Calculated properties

Compound; Symmetry; Case; Theory; Remark; Result
orthorhombic Au2ZnGeS4; Pmn21, no. 31; -; CAM-B3LYP; -; calculated band gap Eg 4.69 eV
Sr3Ge2O7; I4/mmm; -1.5% uniaxial strain along [110]; DFT-PBEsol; -; mean atomic volume 12.0 Å3/atom
tetragonal PbSnZnSe3; I4mm, no. 107; -; DFT-r2SCAN; -; formation energy -0.49 eV/atom
orthorhombic Ta3Ru3AgAl; Pmm2, no. 25; in the unit cell of Mo3Ru3AgAl; DFT-PBEsol; -; Debye temperature from elastic constants 367.5 K
PoAsBr; P3m1; -; PET-MAD-S 1.6+D3(BJ) (machine-learned potential); without LO-TO splitting; ω_max(Γ) 215 cm⁻¹
MgSi12; -; sheet; DFT-r2SCAN; -; work function Φ 4.57 eV
cubic Cs2GeF6; Fm-3m, no. 225; -; DFT-r2SCAN; -; calculated lowest direct bandgap 7.287 eV
Al2Se3S2; Cm; -1% uniaxial strain along [010]; MGGAC; doubtful; hole effective mass (harmonic mean over directions) 3.820 m_0
tetragonal EuNi4Sb2; P42/mnm, no. 136; -; HSE12s; -; calculated band gap Eg 0.00 eV
monoclinic CdAlInS2Te2; C2, no. 5; -; DFT-PBEsol; -; me* 0.18 m_0
rhombohedral Sc3VIr4; R-3m, no. 166; -; SevenNet-0 (machine-learned potential); -; formation energy -0.87 eV/atom
monoclinic Sr2Ca2Ga3GeN4; Pm, no. 6; in the unit cell of Sr2Ca2Si3GeN4; HISS; -; electronic DOS in a window of about ±0.4 eV centered on the Fermi energy 0.136 states/eV per atom
trigonal Ga7AlSe5S3; P3m1, no. 156; -; optB88-vdW; -; calculated lowest direct bandgap 1.251 eV
tetragonal Ti2VIr2CoAl2; I-4, no. 82; -; DFT-PBEsol; -; net spin moment 0.34 Bohr magnetons per atom
C16H30Si2; P-1; -; TASK; -; hole effective mass (harmonic mean over directions) 3.122 m_0
cubic Cu7Fe; Fm-3m, no. 225; -; DFT-PBEsol; not the ground state; B0 163 GPa
monoclinic Zn2Al2N2SO; Pm, no. 6; -; DFT-r2SCAN; -; formation energy -1.30 eV/atom
Ti3MoSi4C8; R3m; -; MS1; doubtful: it includes the strain energy of another functional's geometry; formation energy 0.02 eV/atom
orthorhombic AgInTeS; I212121, no. 24; under uniaxial strain of -1% in the [100] direction; DFT-PBEsol; -; mean atomic volume 28.0 Å3/atom
SnGe2Pb2; Imm2; -; LAK; -; calculated band gap Eg 0.00 eV
trigonal Na2LiCoH6; P-3m1, no. 164; -; DFT-r2SCAN; -; formation energy -0.34 eV/atom
Sr4SeTe3; Cmmm; -2.4% uniaxial strain along [100]; BLYP+D3; doubtful; me* 0.33 m_0
tetragonal Au3Ag; I4/mmm, no. 139; -; r²SCAN+SOC; -; "electronic DOS in a window of about ±0.2 eV centered on the Fermi energy 0.268 states/eV per atom; average Fermi velocity 12.21 10⁵ m/s"
CsMg4SbP2; P4/mmm; -; MACE-MPA-0+D3(BJ) (machine-learned potential); -; formation energy -0.54 eV/atom
rhombohedral InGaSe2; R-3m, no. 166; -; r²SCAN-L; doubtful: it includes the strain energy of another functional's geometry; energy relative to the P4/mmm ordering -30.48 meV per atom
rhombohedral LaLuCu2O6; R32, no. 155; -; optB88-vdW; -; calculated band gap Eg 0.00 eV
trigonal Sn2PtTe6; P-3m1, no. 164; -3.6% biaxial (10-10) strain at constant perpendicular cell length; r²SCAN+rVV10; -; "electronic DOS in a window of about ±0.2 eV centered on the Fermi energy 0.402 states/eV per atom; average in-plane stress (tensile positive) -3.604 GPa"
monoclinic SnMoTe4; Cm, no. 8; -; r²SCAN+rVV10; -; electronic DOS in a window of about ±0.2 eV centered on the Fermi energy 0.521 states/eV per atom
tetragonal SrLuFe2O5; P4/mmm, no. 123; -; DFT-PBEsol; -; formation energy -2.24 eV/atom
tetragonal Al4SnSiTe2; I-4, no. 82; in the unit cell of Al4SnSiSe2; DFT-HSE06; -; calculated band gap Eg 1.26 eV
rhombohedral AuRhO2; R-3m, no. 166; -; DFT-PBEsol; doubtful; "⟨ε∞⟩ 15.71; isotropically averaged refractive index n(λ → ∞) 3.964"
CdZn3O4; P-4m2; -2.25% biaxial strain in the (001) plane; DFT-PBEsol; -; mean atomic volume 12.7 Å3/atom